Calculated properties

| compound | measured | functional | least direct gap by G0W0 from HSE06 [eV] | excess of the least direct gap over the band gap by G0W0 from HSE06 [eV] |
|---|---|---|---|---|
| wurtzite MgTe | band gap 3.49 eV (β, wurtzite, direct) | G0W0@HSE06 | 4.21 | 0.00 |